Calculated properties

non-crystalline InGaZnO4 formed by cooling at 3 kelvin per picosecond, Zn atom (bonded to 4 O; 3.82 Å from the defect) (the higher in coupling of 2 such) at an O vacancy holding two H (charge 0; as two H on metals; the missing O was bonded to 2 In, 1 Ga and 1 Zn; nearest metals Ga at 1.7 Å, Zn at 2.0 Å, In at 2.2 Å, In at 2.6 Å and Zn at 3.3 Å) by LAK on r2SCAN geometries (remark: such values missed their lab check; a learned potential made the glass) → QCC C_Q for Zn-67 27.1 MHz
the second transition state in the aqueous cleavage of the Ge-Ge bond of GeH(GeH3)2-GeH3 (a cluster model of germanium) by OH⁻, 3 further explicit waters, etchant at 1 mol/L, direct path with no adduct; at this point: H transfer by B3LYP-D4/C-PCM → d(Ge–Ge) for the bond to the leaving group 4.162 Å, imag. freq. (abs. value) 1312 cm^-1
polar o-ZrO2 with 12.5% of the cations replaced by B and 3.12% of the O sites left vacant as compensation, stress-free, one quasi-random Zr28B4O62 cell by r2SCAN+rVV10 (remark: the polar phase is strongly distorted) → volume per cation site 33.75 Å³, d_polar, anion average, referenced to fluorite sites 0.204 Å
O vacancy near the amorphous HfO2/amorphous In2O3 interface, 0.6 Å into the amorphous In2O3 from interface 1 by HISS (remark: one site in one model; a metastable level in HSE06; the glass itself may hold the carrier; the same calculation in HSE06 missed its lab check) → +1/0 trap level above the valence band edge of amorphous In2O3 2.45 eV
the gas-phase dissociation Si3Cl8⁺ → SiCl3SiClSiCl3 + Cl⁺, parent molecule: octachlorotrisilane by ωB97M-V//ωB97X-D3(BJ) (remark: not checked against measurements) → D(0 K) 8.14 eV
H2 on Co(0001) by optB88-vdW//rev-vdW-DF2 (remark: the same calculation in rev-vdW-DF2 missed its lab check) → surface binding energy of the adsorbate, E_b (negative if bound) -0.22 eV
amorphous SiO2 surface bearing 4.1 OH groups per nm², reaction O-H* + HfCl4 → O-HfCl3* + HCl at a full inhibitor layer of (3-aminopropyl)triethoxysilane (bound by APTES + H* → SiC7H18NO2* + C2H6O; 1.4 per nm²), 1.45 nm² cell by HSE06-D3(BJ)//r2SCAN+rVV10 (remark: not checked against measurements; from a constrained structure, not a true saddle; one patch of a glass that a learned potential made; the products lie above the transition state; the slab has a lower form) → saddle-point energy relative to the isolated reactants -0.82 eV, ΔE_TS = E_TS(with inhibitor) − E_TS(without inhibitor), best site on each surface -0.08 eV
tetragonal PTO (No. 99), substitutional Zn on the Pb site, with the pure elements as reservoirs by rev-vdW-DF2 with HSE06 band edges (remark: not checked against measurements) → defect formation energy E^f for a mid-gap Fermi level 0.77 eV, thermodynamically stable charge state at E_F = E_VBM + E_g/2 0.00 e